Q: What does GGA-PBEsol give for the Nb_W-P_Se complex in 2H-tungsten diselenide (2H polytype, at the measured lattice, charge 0, Cs symmetry, local vibrational mode: the 3rd highest of 3, mainly a stretch of W-P)?
A: The harmonic vibrational wavenumber is 350 cm-1.

Task: estimate the r2SCAN+rVV10 result for a gain peak (mostly the O-H stretch of weakly hydrogen-bonded OH bonded to two Al; the higher in wavenumber of 2 such) in the infrared difference spectrum (after less before, reacting groups only, field normal to the surface, 20 cm-1 line width) of the step Ru(chd)(CO)3 → Ru(chd)(CO)2* + CO (chd = 1,3-cyclohexadiene) on hydroxylated α-Al2O3(0001) (15.3 bridging OH/nm²) (A_cell = 1.4 nm²) (remark: such values missed their lab check in r2SCAN+rVV10; the product may have lower forms).
Answer: ω_harm 3857 cm-1